A (001)-oriented surface of LaNiBN in P4/nmm (22.1 Å thick film) was studied in PBEsol, where its average nearest-neighbor distance ⟨dNN⟩ equals 1.890 Å, its slab thickness between the outermost nuclei equals 19.74 Å and its minimum interatomic distance equals 1.443 Å.
A (112̄0)-oriented surface of In₂GaSb₃ in P3m1 (4.5 Å thick film) was studied in PBEsol, where its average nearest-neighbor distance ⟨dNN⟩ equals 2.698 Å, its slab thickness between the outermost nuclei equals 3.035 Å and its minimum interatomic distance equals 2.605 Å.
A (100)-oriented surface of RuCoSi₂ in P2₁ (9.2 Å thick film) was studied in PBE, where its average nearest-neighbor distance ⟨dNN⟩ equals 2.316 Å, its slab thickness between the outermost nuclei equals 8.003 Å and its minimum interatomic distance equals 2.300 Å.
The (10-10) surface of hcp Ru in P63/mmc (14.0 Å film) was studied in PBEsol, where its average nearest-neighbor distance ⟨dNN⟩ equals 2.612 Å, its slab thickness between the outermost nuclei equals 12.22 Å and its minimum interatomic distance equals 2.588 Å.
Within PBEsol, the (110) surface of B2 ScAg in Pm-3m (14.4 Å film) is found to have an average nearest-neighbor distance ⟨dNN⟩ of 2.853 Å, a slab thickness between the outermost nuclei of 12.02 Å and a minimum interatomic distance of 2.810 Å.
A (112̄0)-oriented surface of CrNbC₂ in P6̄m2 (8.7 Å thick film) was studied in PBE (remark: doubtful), where its average nearest-neighbor distance ⟨dNN⟩ equals 2.011 Å, its slab thickness between the outermost nuclei equals 7.363 Å and its minimum interatomic distance equals 1.871 Å.
Within PBEsol, a (112̄0)-oriented surface of Cd₂ZnSeTe₂ in P3m1 (8.8 Å thick film) is found to have an average nearest-neighbor distance ⟨dNN⟩ of 2.603 Å, a slab thickness between the outermost nuclei of 7.489 Å and a minimum interatomic distance of 2.584 Å.
Within PBE, a (112̄0)-oriented surface of CuPt-ordered In₀.₅Al₀.₅P in R3m (8.1 Å thick film) is found to have an average nearest-neighbor distance ⟨dNN⟩ of 2.405 Å, a slab thickness between the outermost nuclei of 6.820 Å and a minimum interatomic distance of 2.345 Å.
Within PBEsol, a (010)-oriented surface of MgCdZnO₃ in Cm (10.0 Å thick film) is found to have an average nearest-neighbor distance ⟨dNN⟩ of 1.962 Å, a slab thickness between the outermost nuclei of 8.477 Å and a minimum interatomic distance of 1.843 Å.
A (0001)-oriented surface of TaMo₄ in R3̄m (9.1 Å thick film) was studied in PBEsol, where its average nearest-neighbor distance ⟨dNN⟩ equals 2.569 Å, its slab thickness between the outermost nuclei equals 7.615 Å and its minimum interatomic distance equals 2.466 Å.
A (110)-oriented surface of NbP in I4₁md (8.2 Å thick film) was studied in PBEsol, where its average nearest-neighbor distance ⟨dNN⟩ equals 2.461 Å, its slab thickness between the outermost nuclei equals 7.153 Å and its minimum interatomic distance equals 2.380 Å.
Within PBEsol, a (100)-oriented surface of Ag₂GeO₃ in Pmmn (9.1 Å thick film) is found to have an average nearest-neighbor distance ⟨dNN⟩ of 1.883 Å, a slab thickness between the outermost nuclei of 8.559 Å and a minimum interatomic distance of 1.681 Å.
A (112̄0)-oriented surface of CoFe in P6̄m2 (6.2 Å thick film) was studied in PBE (remark: doubtful), where its average nearest-neighbor distance ⟨dNN⟩ equals 2.348 Å, its slab thickness between the outermost nuclei equals 4.726 Å and its minimum interatomic distance equals 2.313 Å.
Within PBE+D3(BJ), an isolated sheet of ZnSiCS in R3m (3 ML) is found to have an average nearest-neighbor distance ⟨dNN⟩ of 1.955 Å, a thickness excluding van der Waals radii of 15.01 Å and an average interlayer spacing of 5.915 Å.
Within PBEsol, a (100)-oriented surface of anti-Ruddlesden–Popper Ca₄As₂O (6.7 Å thick film) is found to have an average nearest-neighbor distance ⟨dNN⟩ of 2.547 Å, a slab thickness between the outermost nuclei of 4.949 Å and a minimum interatomic distance of 2.250 Å.
A (010)-oriented surface of PtNiSi₂ in Pmc2₁ (17.6 Å thick film) was studied in PBE, where its average nearest-neighbor distance ⟨dNN⟩ equals 2.338 Å, its slab thickness between the outermost nuclei equals 16.27 Å and its minimum interatomic distance equals 2.287 Å.